Calculated properties

| formula | symmetry | case | method | remark | formation energy [eV] |
|---|---|---|---|---|---|
| Hf2TiSiO8 | Cmm2 | neutral O vacancy (site 3 of 4), 24-atom cell, from the pure elements | MACE-MPA-0 (machine-learned potential) | - | 4.9 |
| AlAs₄Ga₄Sb | P1, #1 | neutral Sb-on-Ga antisite defect (SbGa) (site 1 of 4), 30-atom cell, chemical potentials of the pure elements | PBE+D3(BJ) | doubtful: it includes the strain energy of another functional's geometry | 2.3 |
| delta′-Ti2N | I41/amd | neutral Ti vacancy, 30-atom cell, Ti-rich | PBEsol | - | 4.1 |
| YInN2 | R-3m | neutral N vacancy, 28-atom cell, from the pure elements | WC | doubtful: it includes the strain energy of another functional's geometry | 3.0 |
| C3Si3N8 | Pm | neutral Si-on-C antisite (site 1 of 3), 42-atom cell, from the pure elements | PBE+D3(BJ) | doubtful: it includes the strain energy of another functional's geometry | -4.0 |
| 2H-CSi | P6₃mc, #186 | neutral C-on-Si antisite defect (CSi), supercell size: 36 atoms, chemical potential limit: C-rich | PBE | - | 3.0 |
| CuAu-ordered GaInSb₂ | - | neutral Li interstitial defect (Liᵢ), 32-atom cell, chemical potentials of the pure elements | SevenNet-0 (machine-learned potential) | - | -0.6 |
| Al₂Si | P3̄m1, #164 | neutral Al-on-Si antisite defect (AlSi), supercell size: 27 atoms, chemical potential limit: Al-rich | PET-OMat-S (machine-learned potential) | - | -0.1 |